{"formula": "F on S's site in free-standing monolayer MoS2 (2H) under 2% biaxial compression", "xc": "rev-vdW-DF2", "remark": "not checked against measurements", "formation energy when neutral (from F2 gas and α-S) [eV]": -0.51}
{"formula": "N on O's site near the interface of SiO2 on Si(001)", "case": "0.3 Å into the Si from interface 2, at a site bonded to 2 Si", "xc": "HSE06", "remark": "one site in one model; its depth differs with its charge", "net spin moment (charge state +1) [μB]": 0.00, "length of the N atom's shortest bond, to Si (charge state +1) [Å]": 1.688, "intrinsic atomic orbital (IAO) charge of the N atom (charge state +1) [e]": -1.01}
{"formula": "abstraction by NH2 in the gas phase, Al(CH3CH(CH3)O)(CH3)2 + NH2 → Al(CH3C(CH3)O)(CH3)2 + NH3", "xc": "ωB97X-D3(BJ)", "Hirshfeld charge on the Al in the first product [e]": 0.62, "N-H distance (new bond in the second product) [Å]": 1.01, "N-H Mayer bond order (new bond in the second product)": 1.00, "Hirshfeld charge on the N in the second product [e]": -0.33}
{"formula": "AlAs", "sg": "F-43m", "case": "in compression along [100], other stresses relaxed", "xc": "r2SCAN", "strain energy (at 12% compressive strain) [meV/atom]": 71.2, "strain energy (at 14% compressive strain) [meV/atom]": 94.2, "strain energy (at 16% compressive strain) [meV/atom]": 119.5, "strain energy (at 18% compressive strain) [meV/atom]": 147.2, "strain energy (at 20% compressive strain) [meV/atom]": 177.0, "strain energy (at 22% compressive strain) [meV/atom]": 208.8}
{"formula": "Ni(tmeda)Cl2 adsorbed on Ni/Si-terminated NiSi(111) precovered with 7.8 Ni per nm²", "case": "1.54 nm² cell, tmeda: tetramethylethylenediamine", "xc": "rev-vdW-DF2", "remark": "an adsorbed state may be short-lived; it may split as it lands", "longest Ni-Cl bond length within the adsorbate [Å]": 2.52}
{"formula": "ordered GeSe0.75S0.25", "sg": "P-1", "case": "O substituting for S (O_S), an ordered alloy, with the pure elements as reservoirs", "xc": "HSE06", "remark": "not checked against measurements", "formation energy with Fermi level in mid gap [eV]": -1.02, "most stable charge with Fermi level in mid gap [e]": 0.00, "formation energy with Fermi level at valence band top (charge 0) [eV]": -1.02}
{"formula": "intermediate in the aqueous oxidation of the Si-Si bond of SiH3-SiH3 (a cluster model of silicon) by HO2⁻", "case": "6 further explicit waters, etchant at 1 mol/L, multistep oxidation; at this point: with the bond whole", "xc": "ωB97M-V/SMD//B3LYP-D4", "Si-Si Wiberg bond order (bond to the leaving group)": 0.97, "intrinsic atomic orbital charge on the central Si [e]": 0.33, "intrinsic atomic orbital charge on the leaving Si [e]": 0.51}
{"formula": "ordered Hf0.5Zr0.5O2", "sg": "Pc", "case": "vacancy–W complex (V_Hf–W_Hf), polar orthorhombic phase, Hf and Zr in alternate (001) planes, charge -3, spin 1/2, about C1 symmetry, nucleus: Zr with 7 O at 2.04 to 2.27 Å, 3.49 Å from the atom with the most spin", "xc": "r2SCAN on HSE06 geometries", "net spin on the atom (in its Voronoi cell) [electrons]": 0.005}
{"formula": "a-GaZnO (Ga:Zn = 1:1)", "case": "Ga atom (bonded to 4 O; 2.16 Å from the defect) at an O vacancy (charge +2; the missing O was bonded to 2 Ga and 1 Zn; nearest metals Zn at 1.6 Å, Ga at 2.2 Å, Ga at 2.6 Å, Zn at 3.2 Å and Ga at 3.3 Å)", "xc": "LAK on r2SCAN geometries", "remark": "such values missed their lab check; a learned potential made the glass; includes a lasting rearrangement of the glass", "quadrupole coupling C_Q of ⁷¹Ga [MHz]": 21.1}
{"formula": "C-type Y2O3", "case": "vanadium substituting for Y, on the Y site with 6 O neighbours at a mean 2.28 Å, net spin 2 μB at charge 0 and 3 μB at charge -1", "xc": "r2SCAN + one-dimensional multiphonon theory with HSE06 coupling", "remark": "from an extrapolated curve; such values missed their lab check badly, and real capture can be far faster", "direct multiphonon capture cross-section at 300 K (electron capture at charge 0) [cm²]": 3.8e-15}
{"formula": "an N vacancy with added 2 H near the interface of SiO2 on the polar faces of Al0.25Ga0.75N", "case": "1.3 Å into the Al0.25Ga0.75N from interface 1, the metal face, (0001), of Al0.25Ga0.75N against SiO2", "xc": "HSE06", "remark": "one site in one model; the passivant doesn't stay bonded at the defect; the defect moves or rebonds away from this site; its depth differs with its charge; this method missed its lab check", "isotropic Ga-69 hyperfine coupling of the atom with the most spin (charge state +2) [MHz]": 3138.2}
{"formula": "wurtzite InN", "sg": "P63mc", "case": "Sc on In's site, with the pure elements as reservoirs", "xc": "rev-vdW-DF2 with HSE06 band edges", "remark": "an unsure finite-size correction; not checked against measurements", "formation energy with Fermi level in mid gap [eV]": -3.54, "most stable charge with Fermi level in mid gap [e]": 0.00}